Simulation summary

gas-phase adduct of ScBr2F with HF preceding protonolysis to ScBrF2 and HBr, singlet state; ωB97X-D3(BJ); H–Br distance (bond formed in the reaction): 2.26 Å; MBO of the H–Br bond that forms in the reaction: 0.13
transition state for conversion of TaBr4F and HF into TaBr3F2 and HBr by homogeneous vapor-phase protonolysis, singlet PES; ωB97X-D3(BJ); bond-forming H···Br distance: 1.63 Å; Mayer bond order of the developing hydrogen–bromine bond: 0.59
gas-phase addition TS for WOF4 + HBr → W(OH)BrF4, singlet PES; ωB97X-D3(BJ); breaking hydrogen–bromine bond distance: 1.61 Å; MBO of the breaking H–Br bond: 0.62; bond-forming W···Br distance: 2.74 Å; Mayer bond order of the developing tungsten–bromine bond: 0.55; bond-forming H···O distance: 1.34 Å; Mayer bond order of the developing hydrogen–oxygen bond: 0.30